{"compound": "coherent, periodic (111) multilayer of perovskite-phase SrTiO₃ and SrHfO₃", "system": "alternating 3 and 1 cation planes, zero stress", "method": "r2SCAN+rVV10", "remark": "not checked against measurements", "ΔE vs. 0.75 SrTiO₃ (perovskite) + 0.25 SrHfO₃ (perovskite) [meV per formula unit]": 54.9}